Calculated properties

formula  symmetry  system  lab value  method  remark  electron effective mass [m₀]
orthorhombic ordered Zr$_{0.25}$Hf$_{0.75}$O$_2$  C222  -  -  rSCAN  -  0.66
monoclinic ordered Al$_{1.5}$Ga$_{0.5}$O$_3$  Cm  -  -  PBEsol  -  0.35
rhombohedral HgPbTe$_2$  R3m  -  -  r2SCAN+D3(BJ)  -  0.28
ordered BiBr$_{0.5}$I$_{0.5}$Cl$_2$  -  free-standing 2D crystal, +1% in-plane biaxial strain  -  PBEsol  -  0.70
CaScBiTe2Se2  P2/m  on the lattice of CaYScTe2Se2  -  PBEsol  doubtful  0.41
9R-barium germanate  -  -  -  PBE  -  0.28
trigonal ordered Mg$_{0.5}$Zn$_{0.5}$O  P3m1  +1% biaxial strain in (0001), no Poisson relaxation  -  PBE  -  0.25
cubic AgBr$_6$Li$_2$Sb  Fm-3m  -  -  LAK  -  0.29
rhombohedral BMg$_2$O$_6$V  R3  -  -  PBEsol  -  2.85
BiS$_6$Sb$_3$  -  free-standing 2D crystal  -  PBE  -  0.21
SiO2  P6222  -0.75% uniaxial strain along [1-100]  SiO2 (amorphous): electron mass 0.5 m_e (film, tunnelling effective mass, thermally grown thin oxide, Fowler-Nordheim tunnelling)  LDA  -  0.53
monoclinic ordered KSn$_{0.5}$Ge$_{0.5}$Cl$_3$  Pm  -1.5% isotropic strain within the (100) plane  -  LAK  -  1.79
hexagonal MoSSe  P-6m2  applied [11-20]–[1-100] shear of +4.5%  -  PBE+rVV10L  -  0.63
trigonal Bi$_2$Mg$_2$Sr  P-3m1  keeping the CaMg$_2$Bi$_2$ lattice  -  TPSS  doubtful  0.28
Mg2SnSiN4  I-4  -1% biaxial strain in the (001) plane  -  PBE+D3  -  0.27
defect chalcopyrite Al$_2$CdTe$_4$  I-4  -  -  LDA  -  0.30
monoclinic Ge$_2$N$_4$Si  Cc  -1.5% isotropic strain within the (010) plane  -  PBE  -  0.31
tetragonal GeO$_2$TeTi  I4mm  -  -  r2SCAN  doubtful: the gap is so narrow that the bands may be inverted  0.74
tetragonal AlGaN$_3$Sc  I4mm  -  -  PBE  doubtful  0.27
orthorhombic aluminum niobate  Pbcn  +2.4% isotropic strain within the (001) plane  -  LDA  -  1.05
tetragonal O$_6$SnSr$_2$Zr  P4/mcc  -  -  PBE  -  0.42
monoclinic Ga$_3$Mg$_2$O$_8$Sc  Cm  -0.75% isotropic strain within the (001) plane  -  LDA  -  0.30
tetragonal ordered Ba$_{0.5}$Sr$_{0.5}$ZrO$_3$  P4/mmm  +2% isotropic strain within the (001) plane  -  PBEsol  -  0.50
orthorhombic Al$_4$N$_5$Y  Immm  -  -  AM05  -  0.44